crystal, symmetry, functional, bulk modulus [GPa], lab value
trigonal zinc aluminum selenide, #156, r2SCAN, 42, "ZnAl2Se4 (defect chalcopyrite, I-4): bulk modulus = 43.7 GPa (second-order Birch-Murnaghan fit, high-pressure X-ray diffraction)"
SrLa2SnTe2, P-3m1, r2SCAN, 44, -
monoclinic Li2GeIrO6, #13, r2SCAN, 121, -
Al2SbAs, R3m, r2SCAN+rVV10, 65, -
LaBN2, R-3c, r2SCAN+rVV10, 148, -
monoclinic Na5LiB6O12, #5, r2SCAN, 54, -
orthorhombic Ti2ReIr, #63, r2SCAN, 250, -
MgBe8C3N2, P-3m1, r2SCAN+rVV10, 202, -
tetragonal Mn4Hg, #87, r2SCAN, 80, -
monoclinic CuMgNi2O4, #12, r2SCAN+U, 185, -
cubic Sc2Tc2O7, #227, r2SCAN, 209, -
monoclinic YMoBO6, #4, r2SCAN, 116, -
Y4Be4(BO4)[B3O8(OH)2](OH)6, P1, r2SCAN+rVV10, 144, -
MoCrGe4, F222, PBEsol, 160, -
cubic copper(I) ferrite, #199, r2SCAN+U, 30, "CuFeO2 (delafossite, R-3m): bulk modulus = 156 GPa (powder, 3rd-order Birch-Murnaghan fit, high-pressure XRD)"
triclinic Ca2Fe3IrGe4, #1, r2SCAN, 94, -
Bi2ZnTiO6, P1, r2SCAN+D4, 46, -
LiCdBi, F-43m, r2SCAN+rVV10, 39, -
rhombohedral Sb2Po2S, #166, r2SCAN+rVV10, 35, -
orthorhombic Ti6Mn9Ga2Si, #20, r2SCAN, 88, -
tetragonal Lu4FeCo3C4, #115, r2SCAN, 139, -
cubic ScCo2In, #225, r2SCAN, 101, -
TlInO4H2, R-3m, r2SCAN+rVV10, 151, -
triclinic RaFe2O3(OH)2·9H2O, #2, r2SCAN+U+rVV10, 25, -
rhombohedral BiZn2Mn2AlTe4, #160, r2SCAN+rVV10, 46, -
LiMnRhO4, P3121, r2SCAN+U, 135, -
Ti2W5Fe6, R-3m, r2SCAN, 208, -
monoclinic Cs5Ca10Br2Cl2F21, #5, PBEsol, 48, -
rhombohedral MgCoAlGeO6, #148, r2SCAN, 230, -
triclinic dibromine trioxide, #2, r2SCAN+rVV10, 16, -
rhombohedral Mg3NiPd12B2, #160, PBEsol, 167, -
tetragonal Mg2VO3, #139, r2SCAN+U, 174, -